First-principles data

[r2SCAN] Fe2Rh4Ir3 in #12, Ir-193 Moessbauer spectrometry: mean isomer shift δ with respect to metallic iridium = 0.63 mm/s
[r2SCAN] PbCu2(TeO3)2Cl2 in P21: C11 = 99.3 GPa, C12 = 29.4 GPa, C13 = 24.3 GPa, C22 = 60.4 GPa, C23 = 42.1 GPa, C33 = 75.8 GPa
[r2SCAN] Ba6AuZn5 in #65: minimum barium–zinc bond distance d_min = 3.42 angstrom, minimum barium–gold bond distance d_min = 3.48 angstrom
[r2SCAN] NbNi4Ru in #216: total magnetic moment per atom = 0.36 Bohr magnetons per atom
[r2SCAN+rVV10] Cs2Y2UTe6 in #12: me* (DOS) = 6.3 m_0, Nc at 300 K = 3.9e+20 per cm³, energy of the next same-spin conduction band above the lowest conduction band = 0.01 eV, effective mass of a hole (m*h) = 9.6 m_0, mh* (DOS) = 9.6 m_0, effective valence band density of states (300 K) = 7.5e+20 per cm³
[r2SCAN] CrRh8 in #139: N_3d(EF) of Cr in states/(eV·Cr atom) = 0.87, N_4d(EF) of Rh in states/(eV·Rh atom) = 1.08
[r2SCAN] Cs2CeO3 in #36: Pugh's ratio B/G = 2.67, P-wave velocity VP = 3.26 km s⁻¹, transverse speed of sound = 1.63 km s⁻¹, average speed of sound = 1.83 km s⁻¹, ΘD = 189 K, κph,min = 0.44 W/(m·K)
[r2SCAN] ScZr5Zn4 in #123: Drude plasma frequency = 2.13 eV, rms band velocity at the Fermi level = 2.84 ×10⁵ m/s, electrical resistivity times electron MFP = 33.4 ×10⁻¹⁶ Ω m², minimum plasma frequency = 1.35 eV, maximum Drude plasma frequency = 2.43 eV, product of resistivity and electron mean free path along the most favourable axis = 26.7 ×10⁻¹⁶ Ω m²
[r2SCAN shifted to the HSE06 gap] KHS2O7 (potassium hydrogen disulfate) in #14: refractive index extrapolated to infinite wavelength = 1.54, high-frequency dielectric constant = 2.37, real refractive index (589 nm) = 1.55, Δn(λ → ∞) = 0.034, 589 nm birefringence = 0.035, νd = 80
[r2SCAN] Li5Pd6Ge in #65: unscreened Drude ħω_p = 4.97 eV, minimum principal-axis bare plasma energy ħω_p,min = 4.61 eV, −ε1/ε2 at 633 nm = 0.63, total solar absorptance of an opaque surface = 33 %, luminous transmittance of a 10 nm thick film = 29 %, width of the hyperbolic frequency range = 0.00 eV
[r2SCAN] MgCu2Au8 in #12: C44 = 32.6 GPa, C55 = 16.1 GPa, C66 = 45.0 GPa, C15 = -7.6 GPa, C25 = 6.2 GPa, C35 = 4.0 GPa
[r2SCAN] Ta4Rh5In in P4/mmm: 400–700 nm absorption cross section per volume of a sphere in water in the small-particle limit = 12 μm²/μm³, 700–1350 nm absorption cross section per volume of a sphere in water in the small-particle limit = 5.6 μm²/μm³